Computed values

Within DFT-r2SCAN, monoclinic K3Ag2HgF9 (C2/m) is found to have a N(E_F) including spin-orbit coupling of 0.09 per eV per atom.
triclinic Ni2Pt (P-1) was studied in DFT-r2SCAN, where its N(E_F) including spin-orbit coupling equals 1.18 per eV per atom and its spin-orbit-corrected cohesive energy E_coh equals 4.83 eV per atom.
NaPbIn2I6 (R3) was studied in r2SCAN+rVV10, where its N(E_F) including spin-orbit coupling equals 0.33 per eV per atom.
Within r2SCAN+rVV10, tetragonal Sc2SnTe (I41/amd) is found to have a N(E_F) including spin-orbit coupling of 0.18 per eV per atom.
Within DFT-r2SCAN, tetragonal Ca2FeIr3Si4 (P-4m2) is found to have a N(E_F) including spin-orbit coupling of 0.53 per eV per atom and a spin-orbit-corrected cohesive energy E_coh of 5.43 eV per atom.
Within DFT-r2SCAN, monoclinic Sr2PtSn (P21/m) is found to have a N(E_F) including spin-orbit coupling of 0.24 per eV per atom.
Within DFT-r2SCAN, tetragonal VPd14Pt (P4/mmm) is found to have a N(E_F) including spin-orbit coupling of 1.29 per eV per atom.
Within DFT-r2SCAN, tetragonal HfWAl6 (P4/mmm) is found to have a N(E_F) including spin-orbit coupling of 0.30 per eV per atom and a spin-orbit-corrected cohesive energy E_coh of 4.69 eV per atom.
tetragonal ordered CaNi2Sb1.5As0.5 (P-4m2) was studied in DFT-r2SCAN, where its N(E_F) including spin-orbit coupling equals 0.52 per eV per atom.
Within r2SCAN+U+rVV10, trigonal TlCr2Br6 (P-31m) is found to have a N(E_F) including spin-orbit coupling of 0.36 per eV per atom.
orthorhombic ordered Hf0.5Zr0.5 (Pmma) was studied in DFT-r2SCAN, where its N(E_F) including spin-orbit coupling equals 0.68 per eV per atom and its spin-orbit-corrected cohesive energy E_coh equals 5.80 eV per atom.
orthorhombic ScPt (Cmcm) was studied in DFT-r2SCAN, where its N(E_F) including spin-orbit coupling equals 0.54 per eV per atom and its spin-orbit-corrected cohesive energy E_coh equals 5.87 eV per atom.
Within DFT-r2SCAN, Ti2Ni9Sb (P4/mmm) is found to have a N(E_F) including spin-orbit coupling of 0.38 per eV per atom.
Within DFT-r2SCAN, tetragonal Ni2PtZn (P4/mmm) is found to have a N(E_F) including spin-orbit coupling of 0.67 per eV per atom and a spin-orbit-corrected cohesive energy E_coh of 4.19 eV per atom.
Within DFT-r2SCAN, monoclinic Ta2V3W6 (C2/m) is found to have a N(E_F) including spin-orbit coupling of 0.65 per eV per atom and a spin-orbit-corrected cohesive energy E_coh of 6.82 eV per atom.
AgBi2IrO8 (Cmmm) was studied in DFT-r2SCAN, where its N(E_F) including spin-orbit coupling equals 0.16 per eV per atom.
Within DFT-r2SCAN, hexagonal Ti3Rh2IrGa3 (P-62m) is found to have a N(E_F) including spin-orbit coupling of 0.25 per eV per atom.
Within r2SCAN+rVV10, Bi2Po3 (R-3m) is found to have a N(E_F) including spin-orbit coupling of 0.08 per eV per atom.
monoclinic Rh3PtB2 (Pm) was studied in DFT-r2SCAN, where its N(E_F) including spin-orbit coupling equals 0.61 per eV per atom and its spin-orbit-corrected cohesive energy E_coh equals 5.87 eV per atom.
tetragonal La6CoRuSn2 (I4/mmm) was studied in DFT-r2SCAN, where its N(E_F) including spin-orbit coupling equals 0.60 per eV per atom.
Within r2SCAN+rVV10, monoclinic Tl2Mn2TiTe6 (C2/m) is found to have a N(E_F) including spin-orbit coupling of 0.43 per eV per atom.
rhombohedral BaNi2Ir (R-3m) was studied in DFT-r2SCAN, where its N(E_F) including spin-orbit coupling equals 1.17 per eV per atom.
rhombohedral CaPt3 (R-3m) was studied in DFT-r2SCAN, where its N(E_F) including spin-orbit coupling equals 0.55 per eV per atom and its spin-orbit-corrected cohesive energy E_coh equals 5.18 eV per atom.
monoclinic ZrTa6C3S6 (C2/m) was studied in DFT-r2SCAN, where its N(E_F) including spin-orbit coupling equals 0.33 per eV per atom and its spin-orbit-corrected cohesive energy E_coh equals 6.82 eV per atom.
tetragonal Mn2Pd9Sn (P4/mmm) was studied in DFT-r2SCAN, where its N(E_F) including spin-orbit coupling equals 0.67 per eV per atom.
Within DFT-r2SCAN, monoclinic Pd8Cu2Sb (C2/m) is found to have a N(E_F) including spin-orbit coupling of 0.49 per eV per atom.
K6ReP4 (P63mc) was studied in r2SCAN+rVV10, where its N(E_F) including spin-orbit coupling equals 0.44 per eV per atom.
tetragonal Sc2FePt (P4/mmm) was studied in DFT-r2SCAN, where its N(E_F) including spin-orbit coupling equals 0.91 per eV per atom and its spin-orbit-corrected cohesive energy E_coh equals 5.07 eV per atom.
hexagonal Sr2Pt7Al12 (P-6) was studied in DFT-r2SCAN, where its N(E_F) including spin-orbit coupling equals 0.34 per eV per atom.
hexagonal HfNi2Zn3 (P6/mmm) was studied in DFT-r2SCAN, where its N(E_F) including spin-orbit coupling equals 0.69 per eV per atom and its spin-orbit-corrected cohesive energy E_coh equals 3.58 eV per atom.
Within DFT-r2SCAN, orthorhombic ZrPtZn2 (Cmcm) is found to have a N(E_F) including spin-orbit coupling of 0.55 per eV per atom and a spin-orbit-corrected cohesive energy E_coh of 4.06 eV per atom.
orthorhombic Y4ZnTe3 (Cmmm) was studied in r2SCAN+rVV10, where its N(E_F) including spin-orbit coupling equals 0.33 per eV per atom.